Calculated properties

Calculations on a surface Al atom (bonded to 5 O; 0.7 Å below the adsorbate-free surface's top heavy atom) beside reacted SiH2 (split into Si (on O) and 2 × H (on Al)) on bare α-Al2O3 (0001) substrate (coverage 0.73 per nm²) with r2SCAN ΔSCF on r2SCAN+rVV10 geometries (remark: its lab check passed, but had no case like this; other products may be lower) yield a core-level Al 2p3/2 binding-energy shift (relative to the substrate's own line) of 0.08 eV, an initial-state part of the Al 2p3/2 shift (relative to the substrate's own line) of -0.11 eV and a final-state (screening) part of the Al 2p3/2 shift (relative to the substrate's own line) of 0.19 eV.